formula  case  theory  remark  ground-state charge state in the p-type limit (EF at the Si VBM) [e]  q at EF = E_CBM of Si [e]
a Si vacancy with added 2 H near the interface of SiO2 on Si(001) (model 3)  3.4 Å into the Si from interface 1  HSE06  one site in one model; shallow levels aren't counted; includes a wider rearrangement of the stack  2  -1
H interstitial close to the Si(001)/Si4O5N2 interface  2.5 Å deep in the Si from interface 2, bonds to 2 Si at charge +1 vs. 1 Si at charge -1  r2SCAN  one site in one model; shallow levels aren't counted; its depth differs with its charge  1  -1
Si dangling bond (backed by two Si and one O) with P in place of the Si near the interface of Al2O3 on Si(001)  bottom interface Si(001)/Al2O3, no. 2, 0.6 Å on the Si side  r2SCAN  one site in one model; shallow levels aren't counted  -1  -2
an O vacancy near the interface of HfO2/SiO2 on Si(110)  0.6 Å into the amorphous SiO2 from interface 2, the first interface of SiO2 with HfO2, at a site bonded to 2 Hf + 1 Si  r2SCAN  one site in one model; shallow levels aren't counted  2  0.00
dangling bond on a silicon atom with two Si and one O nearest neighbors, in the vicinity of the interface of the Si(001)/SiO2/Hf0.5Zr0.5O2 stack  bottom interface Si(001)/SiO2, no. 4, 0.5 Å on the Si side  TASK  one site in one model; shallow levels aren't counted  0.00  -1
nitrogen vacancy near the Si3N4/Si(111) interface  at a depth of 4.2 Å in amorphous Si3N4 from interface 2, 3-fold coordinated by Si  HSE06  one site in one model; shallow levels aren't counted; includes a wider rearrangement of the stack  1  0.00
H_i near the interfaces of the ZrO2/SiO2/Si(001) stack  interface 1 (upper (001) face of Si, against SiO2), 6.5 Å deep in Si, 2 bonded Si neighbours when charged +1, 1 when charged -1  r2SCAN  one site in one model; shallow levels aren't counted; its depth differs with its charge  1  -1
oxygen vacancy with added nitrogen near the interface between HfO2 and (001) silicon  0.3 Å into the amorphous HfO2 from interface 1, the upper (001) face of Si against HfO2  HISS  one site in one model; shallow levels aren't counted; includes a wider rearrangement of the stack  1  -1
N dangling bond (backed by two Si) near the interface of Si2N2O on Si(001)  0.4 Å from interface 1 on the amorphous Si2N2O side  HSE06  one site in one model; shallow levels aren't counted; the defect moves or rebonds away from this site  1  0.00
silicon dangling bond with three silicon back bonds near the interface of Al2O3 on SiO2/Si(001)  bottom interface Si(001)/SiO2, no. 4, 0.7 Å on the Si side  HSE06  one site in one model; shallow levels aren't counted  0.00  -1